## Ga₂Al₃O₈ [C2/m], -1.5% axial strain in the [100] direction
r2SCAN results
cell volume per atom: 10 Å³ per atom